Computed values

Task: estimate the r²SCAN+rVV10 result for SrBaAs3 (space group Cmmm, orthorhombic).
Answer: interband ε2 (3 eV) 11 and interband ε2 (5 eV) 7.3

Task: estimate the r2SCAN result for Fe4ScY (space group F-43m, cubic).
Answer: unscreened plasma energy of free electrons 3.47 eV, lowest plasmon 8.60 eV, plasmonic quality −ε1/ε2 at 633 nm 0.17, sunlight absorbed by an opaque piece 42 %, daylight through a 10 nm film 23 % and mean interband ε2 from 800 to 2500 nm 33